Ge(001)-(2×1):H surface, apart from the reacting sites, reaction SiH2CH3* → SiH* + CH4(g) (elimination from an adsorbed fragment; the group's CH3 leaves with one of its own H atoms) at the two atoms of one dimer (Ge-SiH2CH3 and Ge-H), in-plane supercell area 2.56 nm² by transition-state theory on ωB97M-V//r2SCAN+rVV10 (remark: not checked against measurements) → log k (base 10, s⁻¹) relative to the beginning of the reaction pathway, T = 300 °C -12.4, log k (base 10, s⁻¹) relative to the beginning of the reaction pathway, T = 400 °C -8.6, log k (base 10, s⁻¹) relative to the beginning of the reaction pathway, T = 500 °C -5.8
clean InAs(110) surface, reaction Sb (adatom) + As (top layer) → Sb (top layer) + As (adatom) (an adatom's exchange into the top layer), in-plane supercell area 1.57 nm² by transition-state theory on HSE06-D3(BJ)//r2SCAN+rVV10 (remark: not checked against measurements; a lower path may exist) → decadic logarithm of the kinetic constant for passing over the barrier, k in s⁻¹, at 400 °C 5.6, decadic logarithm of the kinetic constant for passing over the barrier, k in s⁻¹, at 550 °C 6.8, decadic logarithm of the kinetic constant for passing over the barrier, k in s⁻¹, at 700 °C 7.6
hydrogen-passivated silicon (110) surface outside the reaction site, reaction I* + H* → HI(g) (recombinative desorption) at two bonded surface atoms (Si-I and Si-H), in-plane supercell area 1.25 nm² by transition-state theory on rev-vdW-DF2//r2SCAN+rVV10 (remark: r2SCAN+rVV10 missed its lab check on barriers; the products lie above the transition state) → decadic logarithm of the kinetic constant for passing over the barrier, k in s⁻¹, at 400 °C -5.6, decadic logarithm of the kinetic constant for passing over the barrier, k in s⁻¹, at 600 °C -1.0, decadic logarithm of the kinetic constant for passing over the barrier, k in s⁻¹, at 800 °C 1.9, decadic logarithm of the kinetic constant for passing over the barrier, k in s⁻¹, at 1000 °C 3.9
clean (110) surface of Mo, reaction WF5* → WF4* + F* (further dissociation; following WF6 → WF5* + F*; the grafted W is bonded to four Mo of the surface), in-plane supercell area 1.12 nm² by transition-state theory on RPBE//r2SCAN+rVV10 (remark: not checked against measurements) → decadic logarithm of the kinetic constant for passing over the barrier, k in s⁻¹, at 100 °C 9.2, decadic logarithm of the kinetic constant for passing over the barrier, k in s⁻¹, at 200 °C 9.8, decadic logarithm of the kinetic constant for passing over the barrier, k in s⁻¹, at 300 °C 10.2, decadic logarithm of the kinetic constant for passing over the barrier, k in s⁻¹, at 400 °C 10.5
H-covered Si(001)-2×1, with one P atom in the nearest like top site that isn't bonded to the site, reaction H* + H* → H2(g) (recombinative desorption) at neighbouring atoms of two dimers in one row (Si-H and Si-H), no H on P, 2.36 nm² cell by transition-state theory on ωB97M-V//r2SCAN+rVV10 (remark: r2SCAN+rVV10 missed its lab check on barriers) → decadic logarithm of the kinetic constant for passing over the barrier, k in s⁻¹, at 400 °C -7.0, decadic logarithm of the kinetic constant for passing over the barrier, k in s⁻¹, at 600 °C -2.2, decadic logarithm of the kinetic constant for passing over the barrier, k in s⁻¹, at 800 °C 0.9, decadic logarithm of the kinetic constant for passing over the barrier, k in s⁻¹, at 1000 °C 3.0
hydroxylated m-HfO2(-111) (2.3 terminal OH nm⁻², 2.3 bridging OH nm⁻²), reaction O-Hf(NEtMe)3* → O-Hf(NEtMe)(NMeCHMe)* + HNEtMe (hydrogen transfer between ligands; following O-H* + Hf(NEtMe)4 → O-Hf(NEtMe)3* + HNEtMe; the grafted Hf is bonded to two O of the surface), in-plane supercell area 1.31 nm² by transition-state theory on r2SCAN+rVV10 (remark: not checked against measurements; the products lie above the transition state) → log k (base 10, s⁻¹) relative to the beginning of the reaction pathway, T = 100 °C -6.9, log k (base 10, s⁻¹) relative to the beginning of the reaction pathway, T = 200 °C -2.7, log k (base 10, s⁻¹) relative to the beginning of the reaction pathway, T = 300 °C 0.1, log k (base 10, s⁻¹) relative to the beginning of the reaction pathway, T = 400 °C 2.0
clean Si(001)-(2×1) apart from the reaction site, reaction H* + H* → H2(g) (recombinative desorption) at facing atoms of two dimer rows (Si-H and Ge-H), in-plane supercell area 2.36 nm² by transition-state theory on HSE06-D3(BJ)//r2SCAN+rVV10 (remark: r2SCAN+rVV10 missed its lab check on barriers; a bare dimer is flat rather than buckled in some state; a spin crossing wasn't calculated; a state with two lone dangling bonds may have a lower, spin-polarized form) → decadic logarithm of the kinetic constant for passing over the barrier, k in s⁻¹, at 400 °C -2.8, decadic logarithm of the kinetic constant for passing over the barrier, k in s⁻¹, at 600 °C 1.0, decadic logarithm of the kinetic constant for passing over the barrier, k in s⁻¹, at 800 °C 3.3, decadic logarithm of the kinetic constant for passing over the barrier, k in s⁻¹, at 1000 °C 5.0
α-cristobalite SiO2(101) with 4.9 Q3 silanols (single Si-OH) per nm², reaction O-AlMe(OiPr)* + H2O → O-Al(OH)(OiPr)* + CH4 (co-reactant's ligand exchange; following O-H* + AlMe2(OiPr) → O-AlMe(OiPr)* + CH4; the grafted Al is bonded to one O and one OH of the surface), in-plane supercell area 1.63 nm² by transition-state theory on ωB97M-V//r2SCAN+rVV10 (remark: r2SCAN+rVV10 missed its lab check on barriers; a lower path may exist) → log10 of the rate coefficient in s⁻¹ for crossing the barrier out of the adsorbed state at 300 °C 2.6, log10 of the rate coefficient in s⁻¹ for crossing the barrier out of the adsorbed state at 400 °C 4.2
otherwise clean silicon (001)-2×1 surface with one antimony atom just beneath the site, reaction H* + H* → H2(g) (recombinative desorption) at neighbouring atoms of two dimers in one row (Si-H and Si-H), in-plane supercell area 2.36 nm² by transition-state theory on RPBE//r2SCAN+rVV10 (remark: r2SCAN+rVV10 missed its lab check on barriers) → decadic logarithm of the kinetic constant for passing over the barrier, k in s⁻¹, at 400 °C -0.3, decadic logarithm of the kinetic constant for passing over the barrier, k in s⁻¹, at 600 °C 3.0, decadic logarithm of the kinetic constant for passing over the barrier, k in s⁻¹, at 800 °C 5.1, decadic logarithm of the kinetic constant for passing over the barrier, k in s⁻¹, at 1000 °C 6.5
bare (010) surface of α-MoO3, ligand transfer O* + Hacac → O-H* + acac*, which hands acac to a top Mo atom (originally bonded to 6 O), 1.29 nm² slab cell by transition-state theory on r2SCAN+rVV10 (remark: not checked against measurements; the slab may be too thin) → log10 of the unimolecular rate constant in s⁻¹ at 150 °C, adsorbed state to transition state 1.5, log10 of the unimolecular rate constant in s⁻¹ at 250 °C, adsorbed state to transition state 3.6, log10 of the unimolecular rate constant in s⁻¹ at 350 °C, adsorbed state to transition state 5.1
otherwise H-terminated 4H-SiC(0001) with bilayer steps, reaction CH3* + H* → CH2* + H2(g) (elimination from an adsorbed fragment; the group's H leaves with the other site's H) at an atom of a step's edge and the lower terrace's nearest (C-CH3 and Si-H), in-plane supercell area 2.62 nm² by transition-state theory on RPBE//r2SCAN+rVV10 (remark: not checked against measurements) → decadic logarithm of the kinetic constant for passing over the barrier, k in s⁻¹, at 1100 °C 1.3, decadic logarithm of the kinetic constant for passing over the barrier, k in s⁻¹, at 1350 °C 3.2, decadic logarithm of the kinetic constant for passing over the barrier, k in s⁻¹, at 1600 °C 4.5
(0001) face of beta-Si3N4 carrying 6.0 OH and 6.0 NH groups per square nanometer, etch step (*N)2(*NH)SiF + HF(g) + NH3(g) → (*N)(*NH)SiF2 + *NH + NH3(g) (HF breaking the Si-N back bond (to *N), with NH3 as the proton's relay), A_cell = 1.50 nm² by transition-state theory on HSE06-D3(BJ)//r2SCAN+rVV10 with a CCSD(T) cluster correction (remark: r2SCAN+rVV10 missed its lab check on barriers; the products lie above the transition state; the surface is metastable, as it has a lower form) → common logarithm of the rate coefficient in s⁻¹ for crossing the barrier from the adsorbed state at 25 °C -6.7, common logarithm of the rate coefficient in s⁻¹ for crossing the barrier from the adsorbed state at 250 °C 1.5, common logarithm of the rate coefficient in s⁻¹ for crossing the barrier from the adsorbed state at 600 °C 6.0
Re(0001) with 1.0 F per nm² on its terrace, etch step *ReF3 + *F → ReF4(g) (the Re is an adatom, and takes F from the terrace), 1.05 nm² cell by transition-state theory on RPBE//r2SCAN+rVV10 (remark: not checked against measurements; a higher saddle may lie on the way; the products lie above the transition state) → decimal logarithm of the rate constant for surmounting the barrier (s⁻¹) at T = 25 °C 0.6, decimal logarithm of the rate constant for surmounting the barrier (s⁻¹) at T = 250 °C 5.9, decimal logarithm of the rate constant for surmounting the barrier (s⁻¹) at T = 600 °C 8.7
clean GaSb(110) surface, reaction Bi (adatom) + Sb (top layer) → Bi (top layer) + Sb (adatom) (an adatom's exchange into the top layer), in-plane supercell area 1.58 nm² by transition-state theory on RPBE//r2SCAN+rVV10 (remark: not checked against measurements) → decadic logarithm of the kinetic constant for passing over the barrier, k in s⁻¹, at 400 °C 6.1, decadic logarithm of the kinetic constant for passing over the barrier, k in s⁻¹, at 550 °C 7.3, decadic logarithm of the kinetic constant for passing over the barrier, k in s⁻¹, at 700 °C 8.1
amorphous form of AlF3, ligand transfer F* + Hhfac → hfac* + HF, which hands hfac to a top Al atom (originally bonded to 5 F), 1.39 nm² slab cell by transition-state theory on r2SCAN+rVV10 (remark: this method missed its lab check on barriers; a higher saddle may lie on the way; a lower path may exist; one site of one small amorphous model; the barrier may be largely the molecule's release from another site; the products lie above the transition state) → log10 of the unimolecular rate constant in s⁻¹ at 150 °C, adsorbed state to transition state -6.3, log10 of the unimolecular rate constant in s⁻¹ at 250 °C, adsorbed state to transition state -2.5, log10 of the unimolecular rate constant in s⁻¹ at 350 °C, adsorbed state to transition state 0.1
hydrogen-terminated AlN(0001) surface, reaction Mg(C5H5)2(g) + H* → MgC5H5* + C5H6(g) (exchange with a surface group; the molecule's C atom bonds to the surface group's H atom, and the rest of the molecule stays on the surface) at a surface Al atom, H coverage of 3/4 monolayer, surface supercell of 1.00 nm² by transition-state theory on HSE06-D3(BJ)//r2SCAN+rVV10 (remark: not checked against measurements; the products lie above the transition state) → log10 of the rate coefficient in s⁻¹ for the barrier crossing out of an intermediate at 1100 °C 5.3, log10 of the rate coefficient in s⁻¹ for the barrier crossing out of an intermediate at 1350 °C 6.5, log10 of the rate coefficient in s⁻¹ for the barrier crossing out of an intermediate at 1600 °C 7.4
hydrogen-covered silicon (001)-2×1 surface with a single subsurface tin atom immediately under the reacting site, reaction H* + H* → H2(g) (recombinative desorption) at neighbouring atoms of two dimers in one row (Si-H and Si-H), in-plane supercell area 2.36 nm² by transition-state theory on rev-vdW-DF2//r2SCAN+rVV10 (remark: r2SCAN+rVV10 missed its lab check on barriers; its electronic state is in doubt) → decadic logarithm of the kinetic constant for passing over the barrier, k in s⁻¹, at 400 °C -0.9, decadic logarithm of the kinetic constant for passing over the barrier, k in s⁻¹, at 600 °C 2.7, decadic logarithm of the kinetic constant for passing over the barrier, k in s⁻¹, at 800 °C 5.0, decadic logarithm of the kinetic constant for passing over the barrier, k in s⁻¹, at 1000 °C 6.6
amorphous InGaZnO4 with 6.9 OH per nm², reaction O-GaMe2* + H2O → O-GaMe(OH)* + CH4 (co-reactant's ligand exchange; following O-H* + GaMe3 → O-GaMe2* + CH4; the grafted Ga is bonded to two O of the surface), 1.16 nm² cell by transition-state theory on r2SCAN+rVV10 (remark: this method missed its lab check on barriers; a lower path may exist; one patch of a glass that a learned potential made; other bonds change too; the barrier may be largely the molecule's release from another site) → log10 of the rate coefficient in s⁻¹ for crossing the barrier out of the adsorbed state at 400 °C 2.5
Ag(111) with 0.9 Br/nm² on the terrace, etch step *AgBr + *Br → AgBr2(g) (the Ag is an adatom, and takes Br from the terrace), 1.15 nm² slab cell by transition-state theory on RPBE//r2SCAN+rVV10 (remark: not checked against measurements; the products lie above the transition state) → decimal logarithm of the rate constant for surmounting the barrier (s⁻¹) at T = 25 °C 11.2, decimal logarithm of the rate constant for surmounting the barrier (s⁻¹) at T = 250 °C 11.7, decimal logarithm of the rate constant for surmounting the barrier (s⁻¹) at T = 600 °C 12.0
Cu(111) with 1.1 Br/nm² on the terrace, etch step *CuBr + *Br → CuBr2(g) (the Cu is an adatom, and takes Br from the terrace), 0.88 nm² slab cell by transition-state theory on r2SCAN+rVV10 (remark: not checked against measurements; a higher saddle may lie on the way; the products lie above the transition state) → decimal logarithm of the rate constant for surmounting the barrier (s⁻¹) at T = 25 °C 10.6, decimal logarithm of the rate constant for surmounting the barrier (s⁻¹) at T = 250 °C 11.4, decimal logarithm of the rate constant for surmounting the barrier (s⁻¹) at T = 600 °C 11.8
Si(001) 2×1 surface, H-terminated away from the reaction site, with one Ga atom immediately beneath the site, reaction Ge2H6(g) → GeH3* + GeH3* (dissociative adsorption) at the two atoms of one dimer (bare Si and bare Si), in-plane supercell area 2.36 nm² by transition-state theory on r2SCAN+rVV10 (remark: this method missed its lab check on barriers) → log10 of the rate coefficient in s⁻¹ for crossing the barrier out of the adsorbed state at 800 °C 10.5, log10 of the rate coefficient in s⁻¹ for crossing the barrier out of the adsorbed state at 1000 °C 10.9
m-ZrO2(-111) surface hydroxylated with 4.5 bridge-bonded OH per nm², reaction O-H* + O-Zr(NMe2)3* → (O)2Zr(NMe2)2* + HNMe2 (later ligand exchange; following O-H* + Zr(NMe2)4 → O-Zr(NMe2)3* + HNMe2; the grafted Zr is bonded to two O of the surface), in-plane supercell area 1.33 nm² by transition-state theory on HSE06-D3(BJ)//r2SCAN+rVV10 (remark: r2SCAN+rVV10 missed its lab check on barriers; the products lie above the transition state) → decadic logarithm of the kinetic constant for passing over the barrier, k in s⁻¹, at 100 °C -2.2, decadic logarithm of the kinetic constant for passing over the barrier, k in s⁻¹, at 200 °C 1.1, decadic logarithm of the kinetic constant for passing over the barrier, k in s⁻¹, at 300 °C 3.2, decadic logarithm of the kinetic constant for passing over the barrier, k in s⁻¹, at 400 °C 4.7
amorphous Si2N2O with 1.7 NH2, 3.4 OH and 3.4 NH per nm², reaction NH2* + H2O2 → OOH* + NH3 (surface group's replacement), in-plane supercell area 1.18 nm² by transition-state theory on r2SCAN+rVV10 (remark: not checked against measurements; its edge-sharing tetrahedra may be unusually reactive; one patch of a glass that a learned potential made) → log10 of the rate coefficient in s⁻¹ for crossing the barrier out of the adsorbed state at 300 °C 5.1, log10 of the rate coefficient in s⁻¹ for crossing the barrier out of the adsorbed state at 400 °C 6.0
clean Si(001)-2×1, reaction BH3(g) → BH2* + H* (dissociative adsorption; BH2 goes to the As atom and H to the Si atom) at the two atoms of one dimer (bare Si and bare As), 2.36 nm² cell by transition-state theory on r2SCAN+rVV10 (remark: this method missed its lab check on barriers; a barrierless path may exist; a higher saddle may lie on the way; the adsorbed state is at another site; the saddle may be that of another motion) → log10 of the rate coefficient in s⁻¹ for crossing the barrier out of the adsorbed state at 400 °C 3.6, log10 of the rate coefficient in s⁻¹ for crossing the barrier out of the adsorbed state at 600 °C 5.8, log10 of the rate coefficient in s⁻¹ for crossing the barrier out of the adsorbed state at 800 °C 7.2, log10 of the rate coefficient in s⁻¹ for crossing the barrier out of the adsorbed state at 1000 °C 8.1